The (001) face of orthorhombic nickel monogermanide (Pnma) (11.7 Å thin film) was studied in PBE, where its surface energy γ equals 1.4 J/m^2. Within PBE+D3, the (010) surface of GeSi2N4 (P21/m) (7.4 Å film) (remark: doubtful: it includes the strain energy of another functional's geometry) is found to have a surface energy γ of 2.6 J/m^2.